compound	space group	theory	result
Mg2Rh2P	P4/mbm	r²SCAN	abs. cross section per particle volume (small sphere in water, 400–700 nm) 17 μm²/μm³; abs. cross section per particle volume (small sphere in water, 700–1350 nm) 8.1 μm²/μm³
Mg5PdIn6	Immm	r²SCAN	Pd 4d PDOS per atom integrated over occupied states 9.5; normalized first moment of the occupied Pd 4d projected density of states about EF -2.93 eV; In 5s PDOS per atom integrated over occupied states 1.4; normalized first moment of the occupied In 5s projected density of states about EF -5.55 eV; In 5p PDOS per atom integrated over occupied states 2.7; normalized first moment of the occupied In 5p projected density of states about EF -3.18 eV
C27H28AsI2PPd	P1	r²SCAN+rVV10	volume 11.0 Å3/atom
Ac3PN5	I4/mcm	r²SCAN	ρλ along the worst axis 61.8 ×10⁻¹⁶ Ω m²; spin polarization P of the electric current -98 %
Na3Ce2TiSe6	C2/m	r²SCAN+rVV10	distance between the nearest titanium and selenium atoms 2.65 Å; distance between the nearest sodium and selenium atoms 2.93 Å; distance between the nearest cerium and selenium atoms 2.94 Å
C25H35NO4	P1	r²SCAN+rVV10	Vzz at the N nucleus -8.57 ×10²¹ V/m²; asymmetry parameter of the electric field gradient at N 0.05; N quadrupolar coupling constant CQ (absolute value) 4.24 MHz; highest ν_NQR(N) 3.23 MHz
Co3GaAl2	P4/mmm	r²SCAN	distance between the nearest cobalt and aluminum atoms 2.46 Å; distance between the nearest cobalt and gallium atoms 2.46 Å
Mn2Pd3Au6	C2/m	r²SCAN	C46 1.1 GPa